Computed values

As measured, Li3PO4 (phase not stated) has a formation enthalpy of -2095.8 kJ/mol (298.15 K).
Q: What does r2SCAN give for gamma-Li3PO4?
A: The ΔHf is -2.65 eV/atom.